r²SCAN+rVV10 run on K₂Au₂ThSe₄ (#12) finished: absolute value of the nuclear quadrupole coupling constant of gold = 197 MHz, highest pure quadrupole resonance frequency of gold = 98.4 MHz